DFT results

* reaction Mo(CH2CHCH2)Cp(CO)2* → Mo(cyclo[CCHCHCHCH])(CH2CHCH2)(CO)2* + H* on Mo(110) precovered with 1.1 (Cp) per nm², slab cell with a surface area of 1.75 nm²: optB88-vdW//rev-vdW-DF2 (remark: the same calculation in rev-vdW-DF2 missed its lab check on clean surfaces' barriers; it may split as it lands) E_a from the adsorbed reactant 0.93 eV
* the reaction NH3* → NH2* + H* on Ru(0001) precovered with 1.9 acac per nm², 1.59 nm² cell, acac: acetylacetonate: r2SCAN+rVV10//rev-vdW-DF2 (remark: the same calculation in rev-vdW-DF2 missed its lab check on clean surfaces' barriers; the barrier may be too high, as the path starts above the reactants' lowest state) E_a from the adsorbed reactant 1.84 eV, activation energy of the reverse reaction from the separately adsorbed products 1.56 eV
* decomposition of surface-bound CCH2CH2CCCH2CHC to surface-bound CCH2CH2CCCHCHC and hydrogen adatom on Ir(111): optB88-vdW//rev-vdW-DF2 (remark: the same calculation in rev-vdW-DF2 missed its lab check) E_a from the adsorbed reactant 1.11 eV
* reaction Rh(C2H4)2(Cp)* → Rh(C2H4)2* + (Cp)* on Rh(111) precovered with 12.7 H per nm², slab cell with a surface area of 1.57 nm²: r2SCAN+rVV10//rev-vdW-DF2 (remark: the same calculation in rev-vdW-DF2 missed its lab check on clean surfaces' barriers; DFT didn't follow the whole path; the saddle is mainly another motion than the bond's breaking; the slab's lower magnetic state isn't used) E_a from the adsorbed reactant 0.46 eV